First-principles data

wurtzite AlN in No. 186, Al antisite on the N site (AlN), charge +1, spin 3/2, about C3v symmetry, nucleus: Al with 4 N at 1.85 to 1.95 Å and 1 Al at 2.61 Å, 4.58 Å from the atom with the most spin, mean of 3 alike by r2SCAN on HSE06 geometries (remark: the isotropic part lacks core polarization) -> a_iso(²⁷Al) 6.17 MHz, ²⁷Al anisotropic hyperfine constant b (A∥ = a + 2b) 0.77 MHz
α-Al2O3, C-for-Al substitution (CAl), charge +3, spin 1, about C1 symmetry, nucleus: Al with 6 O at 1.84 to 2.03 Å, 2.0 Å from the atom with the most spin by DD-PBE0 on HSE06 geometries (remark: the isotropic part lacks core polarization) -> a_iso(²⁷Al) -10.9 MHz, ²⁷Al anisotropic hyperfine constant b (A∥ = a + 2b) -0.47 MHz